Ti4RhPd3 (P4/mmm) / DFT (r2SCAN) / elastic modulus c11 283 GPa / elastic modulus c12 83.8 GPa / elastic modulus c13 142 GPa / elastic modulus c33 258 GPa / elastic modulus c44 74.5 GPa / elastic modulus c66 33.3 GPa
GaRuCoY2 (Imm2, No. 44) / DFT (r2SCAN) / elastic modulus c11 148 GPa / elastic modulus c12 53.5 GPa / elastic modulus c13 108 GPa / elastic modulus c22 121 GPa / elastic modulus c23 74.0 GPa / elastic modulus c33 158 GPa
AuPtMgY (F-43m, No. 216) / DFT (r2SCAN) / elastic modulus c11 138 GPa / elastic modulus c12 86.9 GPa / elastic modulus c44 11.8 GPa
Al4GaCuSe8 (P-42m, No. 111) / DFT (r2SCAN) / elastic modulus c11 70.3 GPa / elastic modulus c12 41.4 GPa / elastic modulus c13 30.8 GPa / elastic modulus c33 65.1 GPa / elastic modulus c44 32.5 GPa / elastic modulus c66 46.1 GPa
AgAlO2 (Pna21) / DFT (r2SCAN) / elastic modulus c44 37.6 GPa / elastic modulus c55 24.5 GPa / elastic modulus c66 30.6 GPa
Ru2PtBa6O12Cl2 (P-3m1, No. 164) / DFT (r2SCAN) / elastic modulus c11 109 GPa / elastic modulus c12 37.1 GPa / elastic modulus c13 33.3 GPa / elastic modulus c33 109 GPa / elastic modulus c44 12.5 GPa / elastic modulus c14 1.5 GPa
monoclinic Al2Nd4O9 / DFT (r2SCAN) / elastic modulus c11 212 GPa / elastic modulus c12 91.1 GPa / elastic modulus c13 88.6 GPa / elastic modulus c22 226 GPa / elastic modulus c23 90.7 GPa / elastic modulus c33 182 GPa
Nb3LaO9 (P2_1/m, No. 11) / DFT (r2SCAN) / elastic modulus c11 246 GPa / elastic modulus c12 60.6 GPa / elastic modulus c13 115 GPa / elastic modulus c22 319 GPa / elastic modulus c23 40.4 GPa / elastic modulus c33 209 GPa
Cu8SiS6 (Pmn21) / DFT (r2SCAN) / elastic modulus c44 37.8 GPa / elastic modulus c55 28.8 GPa / elastic modulus c66 25.8 GPa
PdNb2Si2 (C2/m, No. 12) / DFT (r2SCAN) / elastic modulus c46 1.8 GPa
ScPd5Au2 (Pbam) / DFT (r2SCAN) / elastic modulus c44 75.7 GPa / elastic modulus c55 78.3 GPa / elastic modulus c66 34.9 GPa
WBa3O6 (Fm-3m, No. 225) / DFT (r2SCAN) (remark: elastically unstable) / elastic modulus c11 221 GPa / elastic modulus c12 43.5 GPa / elastic modulus c44 -41.7 GPa